Q: What does HSE06 give for ZnAlCrS4 (space group No. 74) (remark: doubtful: it includes the strain energy of another functional's geometry)?
A: The mixing energy relative to ZnCr2S4 and ZnAl2S4 in the I41/amd structure is -3.423 meV atom⁻¹.